Calculated properties

Task: estimate the r2SCAN result for Al₅GaSb₆ [#157].
Answer: ΔEf -0.25 eV atom⁻¹